We ran r2SCAN ΔSCF on an In atom (with a share of the trapped electrons; neighbours O at 2.04, 2.10 and 2.10 Å; nearest metal Zn at 2.79 Å; 1.73 Å from the defect) at an O vacancy (charge 0; the missing O was bonded to 2 In and 1 Ga; nearest metals In at 1.7 Å, Ga at 1.7 Å, In at 1.8 Å, Zn at 3.4 Å and In at 3.8 Å) in a-InGaZnO4 at a low density of 4.75 g/cm³ (remark: not checked against measurements; a learned potential made the glass) and found that its core-level In 3d binding-energy shift (relative to its element's mean in the defect-free film) is -0.18 eV.